With GGA-PBE, we obtain for Ce2Ir6Zn11 (space group R-3m) a ΔE_f of -0.36 eV atom⁻¹.

Calculations on Ba2SrWO6 (space group Fm-3m, No. 225) with r²SCAN yield a magnetic moment per atom of 0.00 μB per atom.

Calculations on TlLaThS4 (space group I212121, No. 24) with r2SCAN+rVV10 yield a calculated band gap of 1.96 eV.

Calculations on Ba3MgPa2O9 (space group Cm) with r²SCAN yield a mass density of 7.21 g/cm³, a decomposition energy (negative if stable) of 11 meV per atom and a cohesive energy of 6.56 eV atom⁻¹.